compound & space group & functional & remark & E$_{form}$ [eV atom⁻¹] \\
\hline
ZrGeTe4 & Cmc21 & rev-vdW-DF2 & - & -0.5 \\
InNbC$_{2}$ & P6$_{3}$mc & r²SCAN & - & 0.3 \\
NaCuO & I4/mmm & PBE+D3(BJ) & doubtful: it includes the strain energy of another functional's geometry & -1.0 \\
MoFeB & Fmmm & r²SCAN & doubtful: it includes the strain energy of another functional's geometry & -0.1 \\
Sr$_{2}$Hg$_{4}$TlIn & R-3m & LAK & doubtful: it includes the strain energy of another functional's geometry & -0.2 \\
Na$_{2}$CrI$_{6}$O$_{18}$ & P-1 & PBE+U & - & -1.1 \\
La$_{2}$Ag$_{4}$PbGa & R-3m & GGA-PBE & - & -0.3 \\
La$_{3}$FeAl$_{2}$O$_{9}$ & P4/mmm & GGA-PBE & - & -3.0 \\
NaAgNb$_{2}$O$_{6}$ & R3 & SevenNet-l3i5 (machine-learned potential) & - & -2.1 \\
Sc$_{2}$GaAlO$_{6}$ & Cm & GGA-PBE & - & -2.9 \\
TaPV2O10 & P4 & GGA-PBE & doubtful: it includes the strain energy of another functional's geometry & -2.1 \\
BePbN$_{2}$ & P-6m2 & PBE+D3(BJ) & - & 1.2 \\
NaLiAg$_{2}$Te$_{2}$ & P-3m1 & DFT-LDA & doubtful: it includes the strain energy of another functional's geometry & -0.5 \\
PbSn$_{4}$Se$_{5}$ & I4/mmm & GGA-PBE & - & -0.5 \\
TaWMo$_{2}$C$_{4}$ & P-6m2 & r²SCAN & doubtful: it includes the strain energy of another functional's geometry & -0.1 \\
Ba$_{2}$Hf$_{2}$SiCl$_{5}$ & Immm & r²SCAN & doubtful: it includes the strain energy of another functional's geometry & -1.8 \\
In$_{5}$GaTe$_{2}$Se$_{4}$ & P3m1 & DFT-LDA & doubtful: it includes the strain energy of another functional's geometry & -0.4 \\
InGaTe$_{3}$ & P6$_{3}$/mmc & r²SCAN & - & -0.2 \\
RhPtCu$_{6}$ & P-6m2 & GGA-PBEsol & doubtful: it includes the strain energy of another functional's geometry & 0.0 \\
LaLuO$_{3}$ & P3m1 & GGA-PBEsol & - & -3.4 \\
VMoS$_{2}$Te$_{2}$ & P-6m2 & DFT-LDA & - & -0.6 \\
SnGeSi$_{2}$O$_{8}$ & Pm & GGA-PBEsol & - & -2.2 \\
TaNbCr2Al2C2 & P3m1 & AM05 & doubtful: it includes the strain energy of another functional's geometry & -0.3 \\
PbHgS$_{2}$ & R-3m & r²SCAN & doubtful: it includes the strain energy of another functional's geometry & -0.3 \\